Calculated properties

DFT-PBE run on LaLuF6 in P2/m finished: minimum distance from La to its nearest neighbors = 2.242 Å, maximum distance from La to its first-shell neighbors = 2.484 Å
DFT-PBE run on La2AlLuO6 in Pm finished: minimum distance from La to its nearest neighbors = 2.341 Å, maximum distance from La to its first-shell neighbors = 2.573 Å
DFT-PBEsol run on La₂O₆SnSr in P2₁/c finished: minimum distance from La to its nearest neighbors = 2.252 Å, maximum distance from La to its first-shell neighbors = 2.573 Å
DFT-PBE run on AlAu₃LaSi in P2/m finished: minimum distance from La to its nearest neighbors = 3.181 Å, maximum distance from La to its first-shell neighbors = 3.632 Å